DFT results

Crystal	Space group	Theory	L* (CIELAB colour)	a* (CIELAB colour)	CIE 1976 b* coordinate	C*_ab
RhAl5	No. 51	r²SCAN	87	-2	-1	2
ScRhAs	No. 189	r²SCAN	72	1	-2	2
Zn2Ga3	C2/m	r²SCAN	95	0.00	-1	1
Heusler MgPd2In	-	r²SCAN	82	6	29	29
Ni3AuGa2	No. 123	r²SCAN	79	1	11	11
Au2RhIn	No. 123	r²SCAN	74	3	3	4
ZrBi4	No. 121	r²SCAN+rVV10	81	2	1	2
Mn6FeSnN2	No. 123	r²SCAN	74	2	2	3
TiNi5Ge	No. 123	r²SCAN	85	-3	4	5
Ru2GeSi	No. 123	r²SCAN	71	2	-6	7
Sr3Mg2In9	No. 71	r²SCAN	84	-2	-3	3
Sc2Ir3Ge	R-3m	r²SCAN	81	-4	4	6